- ordered Zr0.25Ti0.75O2 (C222): DFT-r2SCAN electron effective mass m* 0.71 m₀
- 2H-carborundum: SCAN energy difference ΔE with respect to the zincblende phase 4.83 meV/atom